DFT results

Q: What does r2SCAN+rVV10 give for the reaction B-O + H2 → B-H + H-O of one molecule with one B-O bond in borophosphosilicate glass (Si$_{28}$B$_{6}$P$_{4}$O$_{75}$, B:P:Si = 3:2:14) (at one 1.37 Å bond picked for a low transition state, with the attacked B bonded to 3 O, and the leaving O to 1 B and 1 Si at an angle of 129° to the bond, with the molecule beside it, before it reacts) (remark: the glass is a bond-switching model)?
A: The B(attacked)–O(leaving) distance is 1.37 angstrom, the distance between the attacked B and the attacking H of the molecule is 2.16 angstrom, the distance between the molecule's attacking and transferred hydrogen atoms is 0.74 angstrom and the r(leaving O···transferred H) is 2.25 angstrom.